Computed values

Task: estimate the r2SCAN+rVV10 result for ordered Hf0.2Ti0.8C [No. 139] (partner: MgO(001)).
Answer: work of adhesion to the MgO(001) surface from r2SCAN with the rVV10 van der Waals correction 2.33 J/m2

Q: What does r2SCAN+rVV10 give for CaTi3N4 [No. 166] (partner: MgO(001))?
A: The work of adhesion to the MgO(001) surface from r2SCAN with the rVV10 van der Waals correction is 2.07 J/m2.

Q: What does r2SCAN+rVV10 give for Ti3Mo5C3 [No. 123] (partner: MgO(001))?
A: The work of adhesion to the MgO(001) surface from r2SCAN with the rVV10 van der Waals correction is 2.67 J/m2.

Q: What does r2SCAN+rVV10 give for Ti5SnN2 [No. 65] (partner: MgO(001))?
A: The work of adhesion to the MgO(001) surface from r2SCAN with the rVV10 van der Waals correction is 2.29 J/m2 and the wetting ratio with the (001) surface of MgO calculated using r2SCAN with rVV10 nonlocal correlation is 0.67.